transition-state theory on optB88-vdW//r2SCAN+rVV10 gives (1,3-cyclohexadiene)(p-cymene)ruthenium adsorbed on a full inhibitor layer of acetic acid (bound by AcOH → C2H3O2* + ½ H2; 5.6 per nm²) on TiN(100) (clean surface) (1.78 nm² supercell, gas pressure 10 Pa) (remark: not checked against measurements; with estimated vibrations) a base-10 logarithm of the equilibrium fractional coverage of the intact adsorbate at 250 °C, without reactions of -7.9.
transition-state theory on rev-vdW-DF2//r2SCAN+rVV10 predicts that aniline adsorbed on chlorinated (-111) face of monoclinic-phase HfO₂ with 2.3 singly coordinated and 6.9 bridging Cl ligands per nm² (1.31 nm² supercell, gas pressure 10 Pa) (remark: not checked against measurements; includes the strain of a crowded layer) has a base-10 logarithm of the equilibrium fractional coverage of the intact adsorbate at 250 °C, without reactions of -8.1.
transition-state theory on rev-vdW-DF2//r2SCAN+rVV10 predicts that tricarbonyl(trimethylenemethane)ruthenium adsorbed on a full inhibitor layer of (3-aminopropyl)triethoxysilane (bound by APTES → SiC9H22NO3* + ½ H2; 1.3 per nm²) on bare Ru(0001) (1.57 nm² cell, gas at 10 Pa) (remark: not checked against measurements; it binds more strongly between the inhibitors; with estimated vibrations) has a base-10 logarithm of the equilibrium fractional coverage of the intact adsorbate at 250 °C, without reactions of -9.9.
transition-state theory on optB88-vdW//r2SCAN+rVV10 gives bis(diethylamino)silane adsorbed on a full inhibitor layer of aniline (bound by aniline → C6H6N* + ½ H2; 5.4 per nm²), less one molecule per cell, on bare Cu(111) (1.48 nm² cell, gas at 10 Pa) (remark: not checked against measurements; with estimated vibrations) a base-10 logarithm of the equilibrium fractional coverage of the intact adsorbate at 250 °C, without reactions of -8.1.
transition-state theory on rev-vdW-DF2//r2SCAN+rVV10 predicts that bis(ethylbenzene)molybdenum adsorbed on bare amorphous Al2O3 (1.11 nm² cell, gas at 10 Pa) (remark: this method missed its lab check on desorption; crowded by its periodic images; includes a rearrangement of the surface; one patch of a glass that a learned potential made) has a base-10 logarithm of the equilibrium fractional coverage of the intact adsorbate at 250 °C, without reactions of -0.8.
transition-state theory on optB88-vdW//r2SCAN+rVV10 gives HfCl4 adsorbed on a full inhibitor layer of aniline (bound by aniline → C6H6N* + ½ H2; 3.9 per nm²) on (110)-oriented Mo with a (2×1) superstructure of O in threefold hollows (one O per two surface Mo atoms) (1.82 nm² supercell, gas pressure 10 Pa) (remark: not checked against measurements; with estimated vibrations) a base-10 logarithm of the equilibrium fractional coverage of the intact adsorbate at 250 °C, without reactions of -8.1.
transition-state theory on r2SCAN+rVV10 gives H2 adsorbed on β-Si3N4(0001) with 6.0 OH and 6.0 NH per nm², carrying the product of O-H* + Ru(acac)2(CO)2 → O-Ru(acac)(CO)2* + Hacac (1.50 nm² supercell, gas pressure 10 Pa) (remark: not checked against measurements; the precursor's own reaction is doubtful; the slab has a lower form) a base-10 logarithm of the equilibrium fractional coverage of the intact adsorbate at 250 °C, without reactions of -7.6.
transition-state theory on optB88-vdW//r2SCAN+rVV10 predicts that triisobutylaluminium adsorbed on a full inhibitor layer of (dimethylamino)trimethylsilane (bound by SiMe3(NMe2) + H* → SiC3H9* + C2H7N; 2.8 per nm²) on a-SiO₂ slab with 4.1 surface OH per nm² (1.45 nm² supercell, gas pressure 10 Pa) (remark: not checked against measurements; one patch of a glass that a learned potential made; the slab has a lower form; with estimated vibrations) has a base-10 logarithm of the equilibrium fractional coverage of the intact adsorbate at 250 °C, without reactions of -6.6.
transition-state theory on rev-vdW-DF2//r2SCAN+rVV10 predicts that bis(ethylcyclopentadienyl)ruthenium adsorbed on a full inhibitor layer of (dimethylamino)trimethylsilane (bound by SiMe3(NMe2) + H* → SiC3H9* + C2H7N; 2.5 per nm²), less one molecule per cell, on amorphous Si2N2O with 1.7 NH2, 3.4 OH and 3.4 NH per nm² (1.18 nm² cell, gas at 10 Pa) (remark: not checked against measurements; one patch of a glass that a learned potential made; the slab has a lower form; with estimated vibrations) has a base-10 logarithm of the equilibrium fractional coverage of the intact adsorbate at 250 °C, without reactions of -9.0.
transition-state theory on optB88-vdW//r2SCAN+rVV10 predicts that MoCl5 adsorbed on a full inhibitor layer of CF3C2H4SH (bound by CF3C2H4SH → C3H4SF3* + ½ H2; 6.1 per nm²) on W (110), bare (1.48 nm² supercell, gas pressure 10 Pa) (remark: not checked against measurements; with estimated vibrations) has a base-10 logarithm of the equilibrium fractional coverage of the intact adsorbate at 400 °C, without reactions of -10.4.
transition-state theory on r2SCAN+rVV10 predicts that tetrakis(dimethylamido)hafnium adsorbed on a full inhibitor layer of aniline (bound by aniline + OH* → C6H6N* + H2O; 4.9 per nm²), less one molecule per cell, on wurtzite-phase ZnO(0001) hydroxylated to a coverage of 5.6 bridge-bonded OH per nm² (1.44 nm² supercell, gas pressure 10 Pa) (remark: not checked against measurements; the polar slab has an unscreened field; with estimated vibrations) has a base-10 logarithm of the equilibrium fractional coverage of the intact adsorbate at 250 °C, without reactions of -9.4.
transition-state theory on r2SCAN+rVV10 predicts that tricarbonyl(trimethylenemethane)ruthenium adsorbed on a full inhibitor layer of aniline (bound by aniline + OH* → C6H6N* + H2O; 4.3 per nm²), less one molecule per cell, on amorphous InGaZnO4 with 6.9 OH per nm² (1.16 nm² cell, gas at 10 Pa) (remark: not checked against measurements; one patch of a glass that a learned potential made; the slab has a lower form; with estimated vibrations) has a base-10 logarithm of the equilibrium fractional coverage of the intact adsorbate at 250 °C, without reactions of -7.8.
transition-state theory on ωB97M-V//r2SCAN+rVV10 predicts that H2 adsorbed on product state of O-H* + Ru(EtCp)(NC4H4) → O-Ru(EtCp)* + pyrrole on a-Ta₂O₅ at 4.7 OH nm⁻² (1.27 nm² supercell, gas pressure 10 Pa) (remark: not checked against measurements; one patch of a glass that a learned potential made; the slab has a lower form) has a base-10 logarithm of the equilibrium fractional coverage of the intact adsorbate at 250 °C, without reactions of -6.8.
transition-state theory on optB88-vdW//r2SCAN+rVV10 predicts that HfCl4 adsorbed on a full inhibitor layer of bis(dimethylamino)dimethylsilane (bound by SiMe2(NMe2)2 + H* → SiC4H12N* + C2H7N; 2.0 per nm²), less one molecule per cell, on a-MoO₃ with 4.1 OH/nm² (Mo native oxide model) (1.46 nm² supercell, gas pressure 10 Pa) (remark: not checked against measurements; one patch of a glass that a learned potential made; with estimated vibrations) has a base-10 logarithm of the equilibrium fractional coverage of the intact adsorbate at 250 °C, without reactions of -1.4.
transition-state theory on optB88-vdW//r2SCAN+rVV10 predicts that RuO4 adsorbed on H–Si(110) (every top-layer Si singly H-terminated) (1.25 nm² supercell, gas pressure 10 Pa) (remark: not checked against measurements; a lower, reacted state exists; an electron probably moves on adsorption) has a base-10 logarithm of the equilibrium fractional coverage of the intact adsorbate at 250 °C, without reactions of -7.7.
transition-state theory on HSE06-D3(BJ)//r2SCAN+rVV10 gives MoO2Cl2 adsorbed on a full inhibitor layer of trimethoxy(propyl)silane (bound by Si(nPr)(OMe)3 + H* → SiC5H13O2* + CH4O; 2.0 per nm²), less one molecule per cell, on amorphous WO₃ with 4.1 OH/nm² (model of the native oxide on W) (1.46 nm² supercell, gas pressure 10 Pa) (remark: not checked against measurements; one patch of a glass that a learned potential made; with estimated vibrations) a base-10 logarithm of the equilibrium fractional coverage of the intact adsorbate at 400 °C, without reactions of -7.4.